First-principles data

formula  space group  functional  ratio of the cost of moving an electron between two ions to its orbitals' spread by hopping  ratio U/W of the frontier d bands by constrained RPA  repulsion U in the frontier d bands by constrained RPA [eV]
stibivanite-2M (VSb2O5)  -  constrained RPA (on PBEsol's bands without spin)  3.10  3.73  2.8
K2NbBr4F2  C2/m  constrained RPA (on PBEsol's bands without spin)  6.29  5.92  3.1
monoclinic Cu(IO3)2  P2_1/m, no. 11  constrained RPA (on PBEsol's bands without spin)  9.43  5.92  1.8